Within HSE06, Pd8Sn2Bi (C2/m) (+1.6% uniaxial strain along [100]) is found to have a density of states within about 0.4 eV of the Fermi energy of 0.328 states/eV per atom, a total energy per atom referenced to zero strain of 0.773 meV/atom and a uniaxial stress (tension positive) of 1.043 GPa.
Mg<sub>6</sub>SiGe<sub>3</sub> (Imma) was studied in WC, where its density of states within about 0.4 eV of the Fermi energy equals 0.298 states/eV per atom.